r2SCAN+U run on BaPuF₆ (space group No. 166) finished: 5p orbital population per Ba atom (occupied states) = 5.9, mean energy of the filled barium 5p states measured from the valence band edge = -10.06 eV, 6d orbital population per Pu atom (occupied states) = 1.1, mean energy of the filled plutonium 6d states measured from the valence band edge = -3.53 eV, 5f orbital population per Pu atom (occupied states) = 4.6, mean energy of the filled plutonium 5f states measured from the valence band edge = -1.19 eV
r2SCAN+rVV10 run on K₂Ac₂US₆ (space group No. 12) finished: 3p orbital population per K atom (occupied states) = 6.0, mean energy of the filled potassium 3p states measured from the valence band edge = -13.94 eV, 6d orbital population per Ac atom (occupied states) = 1.7, 5f orbital population per Ac atom (occupied states) = 0.4, mean energy of the filled actinium 5f states measured from the valence band edge = -2.96 eV, 6d orbital population per U atom (occupied states) = 2.3
r²SCAN run on Ni₆GeSi (space group No. 123) finished: 3p orbital population per Si atom (occupied states) = 3.1, barycentre of the filled part of the Si 3p band referenced to the Fermi energy = -5.08 eV
r²SCAN run on HgBeS₂ (space group No. 31) finished: 5d orbital population per Hg atom (occupied states) = 9.9, mean energy of the filled mercury 5d states measured from the valence band edge = -6.68 eV, 3p orbital population per S atom (occupied states) = 4.8, mean energy of the filled sulfur 3p states measured from the valence band edge = -3.07 eV
r2SCAN+rVV10 run on CsCl₅ (space group No. 12) finished: 5p orbital population per Cs atom (occupied states) = 6.0, mean energy of the filled cesium 5p states measured from the valence band edge = -6.35 eV, 3p orbital population per Cl atom (occupied states) = 5.1, mean energy of the filled chlorine 3p states measured from the valence band edge = -2.04 eV
r2SCAN+rVV10 run on YZrBi (space group No. 139) finished: 6p orbital population per Bi atom (occupied states) = 3.7, barycentre of the filled part of the Bi 6p band referenced to the Fermi energy = -3.20 eV
r²SCAN run on CoIr₇ (space group No. 225) finished: 3d orbital population per Co atom (occupied states) = 7.5, barycentre of the filled part of the Co 3d band referenced to the Fermi energy = -2.77 eV, 5d orbital population per Ir atom (occupied states) = 7.9, barycentre of the filled part of the Ir 5d band referenced to the Fermi energy = -3.77 eV
r2SCAN+rVV10 run on C₁₄H₁₂Br₂CdN₄S₂ (space group No. 2) finished: 4d orbital population per Cd atom (occupied states) = 10, mean energy of the filled cadmium 4d states measured from the valence band edge = -7.32 eV, 2p orbital population per C atom (occupied states) = 2.6, mean energy of the filled carbon 2p states measured from the valence band edge = -5.15 eV, 2p orbital population per N atom (occupied states) = 3.4, mean energy of the filled nitrogen 2p states measured from the valence band edge = -4.70 eV
r²SCAN run on LaPtGaAl₂ (space group No. 107) finished: 5d orbital population per La atom (occupied states) = 2.1, barycentre of the filled part of the La 5d band referenced to the Fermi energy = -2.31 eV, 4f orbital population per La atom (occupied states) = 0.2, barycentre of the filled part of the La 4f band referenced to the Fermi energy = -1.65 eV, 5d orbital population per Pt atom (occupied states) = 9.0, barycentre of the filled part of the Pt 5d band referenced to the Fermi energy = -3.86 eV
r²SCAN run on Y₂FeCo₃Si₄ (space group No. 115) finished: 4d orbital population per Y atom (occupied states) = 2.2, barycentre of the filled part of the Y 4d band referenced to the Fermi energy = -2.97 eV, 3d orbital population per Fe atom (occupied states) = 7.1, barycentre of the filled part of the Fe 3d band referenced to the Fermi energy = -1.63 eV, 3d orbital population per Co atom (occupied states) = 8.0, barycentre of the filled part of the Co 3d band referenced to the Fermi energy = -2.09 eV
r2SCAN+rVV10 run on RuBr₄ (space group No. 10) finished: 4d orbital population per Ru atom (occupied states) = 6.6, mean energy of the filled ruthenium 4d states measured from the valence band edge = -2.65 eV, 4p orbital population per Br atom (occupied states) = 5.2, mean energy of the filled bromine 4p states measured from the valence band edge = -2.28 eV
r²SCAN run on PbZn2(BO3)2 (space group Pccn) finished: 6s orbital population per Pb atom (occupied states) = 1.8, mean energy of the filled lead 6s states measured from the valence band edge = -5.40 eV, 6p orbital population per Pb atom (occupied states) = 1.0, mean energy of the filled lead 6p states measured from the valence band edge = -2.88 eV, 3d orbital population per Zn atom (occupied states) = 9.9, mean energy of the filled zinc 3d states measured from the valence band edge = -4.24 eV
r²SCAN run on Mg2PtGe (space group P21/m) finished: 5d orbital population per Pt atom (occupied states) = 9.3, barycentre of the filled part of the Pt 5d band referenced to the Fermi energy = -3.69 eV, 4s orbital population per Ge atom (occupied states) = 1.7, barycentre of the filled part of the Ge 4s band referenced to the Fermi energy = -8.84 eV, 4p orbital population per Ge atom (occupied states) = 3.6, barycentre of the filled part of the Ge 4p band referenced to the Fermi energy = -3.38 eV
r²SCAN run on La₄ScAg₅ (space group No. 123) finished: 5d orbital population per La atom (occupied states) = 2.3, barycentre of the filled part of the La 5d band referenced to the Fermi energy = -1.68 eV, 4f orbital population per La atom (occupied states) = 0.1, barycentre of the filled part of the La 4f band referenced to the Fermi energy = -1.49 eV, 3d orbital population per Sc atom (occupied states) = 1.7, barycentre of the filled part of the Sc 3d band referenced to the Fermi energy = -1.60 eV
r²SCAN run on La₂ScTiS₆ (space group No. 14) finished: 3p orbital population per S atom (occupied states) = 4.7, mean energy of the filled sulfur 3p states measured from the valence band edge = -3.29 eV
r2SCAN+rVV10 run on Ba3Sr2LaTe6 (space group C2/m) finished: 5p orbital population per Ba atom (occupied states) = 6.0, barycentre of the filled part of the Ba 5p band referenced to the Fermi energy = -14.69 eV, 5d orbital population per La atom (occupied states) = 2.0, 4f orbital population per La atom (occupied states) = 0.2, barycentre of the filled part of the La 4f band referenced to the Fermi energy = -2.88 eV, 5s orbital population per Te atom (occupied states) = 1.8
r2SCAN+U run on La₂CuTiO₆ (space group No. 14) finished: 3d orbital population per Ti atom (occupied states) = 1.9, mean energy of the filled titanium 3d states measured from the valence band edge = -3.41 eV, 2p orbital population per O atom (occupied states) = 4.9, mean energy of the filled oxygen 2p states measured from the valence band edge = -2.51 eV
r2SCAN+U run on CeCd₂MnO₆ (space group No. 14) finished: 3d orbital population per Mn atom (occupied states) = 4.7, mean energy of the filled manganese 3d states measured from the valence band edge = -3.67 eV, 2p orbital population per O atom (occupied states) = 4.9, mean energy of the filled oxygen 2p states measured from the valence band edge = -2.10 eV
r²SCAN run on La₃YCo (space group No. 12) finished: 3d orbital population per Co atom (occupied states) = 7.9, barycentre of the filled part of the Co 3d band referenced to the Fermi energy = -1.94 eV
r²SCAN run on HfZr₅N₅ (space group No. 12) finished: 5d orbital population per Hf atom (occupied states) = 2.3, barycentre of the filled part of the Hf 5d band referenced to the Fermi energy = -4.77 eV, 4d orbital population per Zr atom (occupied states) = 2.6, barycentre of the filled part of the Zr 4d band referenced to the Fermi energy = -3.29 eV, 2p orbital population per N atom (occupied states) = 4.1, barycentre of the filled part of the N 2p band referenced to the Fermi energy = -5.26 eV
r²SCAN run on EuZnAsF (space group No. 129) finished: 4s orbital population per As atom (occupied states) = 1.6, mean energy of the filled arsenic 4s states measured from the valence band edge = -11.78 eV, 4p orbital population per As atom (occupied states) = 4.3, mean energy of the filled arsenic 4p states measured from the valence band edge = -3.58 eV, 2p orbital population per F atom (occupied states) = 5.5, mean energy of the filled fluorine 2p states measured from the valence band edge = -7.33 eV
r²SCAN run on CuFeRhS₄ (space group No. 91) finished: 3p orbital population per S atom (occupied states) = 4.6, mean energy of the filled sulfur 3p states measured from the valence band edge = -4.03 eV
r²SCAN run on Zr₂TiPd₃ (space group No. 74) finished: 4d orbital population per Zr atom (occupied states) = 3.0, barycentre of the filled part of the Zr 4d band referenced to the Fermi energy = -2.09 eV, 3d orbital population per Ti atom (occupied states) = 2.7, barycentre of the filled part of the Ti 3d band referenced to the Fermi energy = -2.33 eV, 4d orbital population per Pd atom (occupied states) = 9.2, barycentre of the filled part of the Pd 4d band referenced to the Fermi energy = -3.87 eV
r²SCAN run on Ni₄Rh₂Cu₃ (space group No. 12) finished: 3d orbital population per Ni atom (occupied states) = 8.8, barycentre of the filled part of the Ni 3d band referenced to the Fermi energy = -2.14 eV, 4d orbital population per Rh atom (occupied states) = 8.4, barycentre of the filled part of the Rh 4d band referenced to the Fermi energy = -2.85 eV, 3d orbital population per Cu atom (occupied states) = 9.7, barycentre of the filled part of the Cu 3d band referenced to the Fermi energy = -3.01 eV